DFT results

- one Re atom on free-standing single-layer h-BN with a one-ring hole of six atoms, mono-H-terminated at its 6 rim atoms, as adsorbed: r2SCAN+rVV10 Bader charge of Re 0.28 e, local magnetic moment on the Re atom from Hirshfeld partitioning 4.58 Bohr magnetons, N↑ − N↓ 5 Bohr magnetons, minimum Re–H distance 2.00 Å, minimum Re–B distance 2.22 Å
- adsorbate-free Re (0001) facet, surface Re atom (bonded to 12 Re; 2.1 Å below the surface's top heavy atom; one of 16 alike): r2SCAN on r2SCAN+rVV10 geometries Q_Bader of Re (ground state) 0.08 e, q_Bader(Re) with the core hole (hole charge included) -0.45 e
- Al (Fm3̄m, no. 225), cleavage fracture on a (111) plane decorated with Re_Al substitutional defects, Re coverage 3.63 atoms nm⁻² or 1 per 4 primitive 1×1 cells of the plane, no net cell charge, cut through a 2.30 Å interlayer gap, Re embedded in the bulk before separation: r2SCAN meta-GGA Bader charge on Re -4.10 e, minimum Re-Al distance 2.732 Å, expansion perpendicular to the sheet -0.18 Å
- Re (single atom) / free-standing pristine 1L InSe, as adsorbed: r2SCAN+rVV10 Bader charge of Re 0.49 e, minimum Re–Se distance 2.77 Å
- one Re atom on defect-free freestanding single-layer 1H-WS₂, as adsorbed: r2SCAN+rVV10 Bader charge of Re 0.59 e, local magnetic moment on the Re atom from Hirshfeld partitioning 1.78 Bohr magnetons, N↑ − N↓ 3 Bohr magnetons, minimum Re–S distance 2.23 Å, minimum Re–W distance 2.85 Å
- Ru (P6₃/mmc, no. 194), Re substituting for Ru at the unstable stacking fault for 1/3[1̄21̄0] slip on (101̄0): r2SCAN meta-GGA rhenium Bader net charge at the nearest site to the fault plane 0.32 e, d_NN(Re), site closest to fault plane 2.556 Å, rhenium Bader net charge away from the fault (bulk-like site) 0.35 e, Re nearest-neighbour distance far from the fault plane 2.641 Å, defect relaxation volume away from the fault, in the bulk-like region 1.1 Å³
- Rh (Fm3̄m, no. 225), Re substituting for Rh at the unstable stacking fault for 1/6[112̄] slip on (111): r2SCAN meta-GGA rhenium Bader net charge at the nearest site to the fault plane 0.64 e, d_NN(Re), site closest to fault plane 2.622 Å, rhenium Bader net charge away from the fault (bulk-like site) 0.65 e, Re nearest-neighbour distance far from the fault plane 2.662 Å, defect relaxation volume away from the fault, in the bulk-like region 0.7 Å³
- added Re atom in a-W₂N, initially placed in the largest voids and relaxed, averaged over sites: r2SCAN meta-GGA (remark: a learned potential made the glass) Re Bader charge at the local minimum 0.20 e, Re Bader volume at the local minimum 16.1 Å³, Re magnetic moment at the energy minimum 0.0 Bohr magnetons, nearest-neighbor distance of Re in the relaxed structure 2.01 Å
- isolated Re atom on free-standing Stone-Wales-defected graphene, as adsorbed: r2SCAN+rVV10 Bader charge of Re 1.10 e, local magnetic moment on the Re atom from Hirshfeld partitioning 0.74 Bohr magnetons, N↑ − N↓ 1 Bohr magnetons, minimum Re–C distance 1.92 Å